Computed values

At the r²SCAN level, Hf2Zr3Ti3N8 (space group P2/m) shows a DOS within ~0.4 eV of EF of 0.347 states/eV per atom. According to rev-vdW-DF2, Ge2SbScTe5 (space group P3m1) has a formation enthalpy of -0.41 eV per atom. According to PET-MAD-S 1.6+D3(BJ) (machine-learned potential), Mo2S3Se (space group P2_1/m) has a formation enthalpy of -0.99 eV per atom. According to r²SCAN, InAl3O6 (space group R3) has a conduction-band effective mass of 0.39 m_e. At the PBEsol level, Zr2SiN4 (space group I-42d) shows a conduction-band effective mass of 0.59 m_e. At the MACE-MPA-0 (machine-learned potential) level, ZrNbC2 (space group Pmmn) shows a Voigt–Reuss–Hill shear modulus of 178.8 GPa, a Hill-averaged Young's modulus of 446.8 GPa, a Poisson's ratio νH in the Hill approximation of 0.249, an isotropic aggregate VP of 8.707 km/s, an aggregate shear-wave velocity VS of 5.033 km/s and a Debye temperature derived from elastic moduli of 721.8 K. Measurements on Zr0.5Nb0.5C (alloy, Fm-3m) find a Young's modulus of 451 GPa (before irradiation). According to PET-MAD-S 1.6 (machine-learned potential), Pt3PdGeSi3 (space group Pm) (+1% biaxial strain in the (010) plane, other dimensions held) has a strain energy of 3.258 meV/atom and an average in-plane stress (tensile positive) of 3.312 GPa. At the PBEsol level, CaZnCd2F8 (space group Immm) shows an average volume per atom of 14.5 A^3/atom. According to LDA, BiInO2Te (space group I4mm) has a unit-cell parameter a of 3.809 Å, a unit cell dimension c of 12.57 Å, a mass per unit volume of 8.806 g/cm^3 and an average nearest-neighbor distance of 2.425 Å. At the WC level, SiSn (space group R-3m) shows a DOS within ~0.2 eV of EF of 0.240 states/eV per atom. At the LDA (VWN) level, PbSn (space group P2/c) shows a DOS within ~0.2 eV of EF of 0.589 states/eV per atom and an average vF of 9.429 10⁵ m/s. According to LDA, Cu2ScAlO4 (space group P-3m1) has a conduction-band effective mass of 0.61 m_e. At the PBEsol level, MgCdZn2O4 (space group P3m1) (+2% biaxial strain in the (11-20) plane) shows an average volume per atom of 13.1 A^3/atom. At the LAK level, Pb2FeTaO6 (space group P4/mmm) (on the lattice of Ba2FeTaO6) (remark: doubtful: so small a gap may close between the k-points) shows a theoretical energy gap of 0.04 eV. At the PET-OMat-S (machine-learned potential) level, Ga5As4Sb (space group Cm) (+3% uniaxial strain along [010]) shows a strain energy of 6.019 meV/atom and a tension-positive uniaxial stress of 2.545 GPa. According to PBE+U, KCuCoF5 (space group Imma) has a formation enthalpy of -2.36 eV per atom.